First-principles data

Calculations on oxygen interstitial close to the amorphous Al2O3/amorphous InGa3Zn2O8 interface (2.2 Å into the amorphous InGa3Zn2O8 from interface 1, bonded to 1 Al + 1 In + 1 Zn at charge +2, bonded to 2 Al + 1 Ga + 1 Zn at charge -2) with HSE06 (remark: one site in one model; one charge is only metastable; the glass itself may hold the carrier; includes a wider rearrangement of the stack; not converged with the cell's size; its depth differs with its charge; this method missed its lab check; includes rebonding) yield a mass-weighted atomic displacement on charge capture or emission, ΔQ (0/-1) of 26.4 amu^½ Å.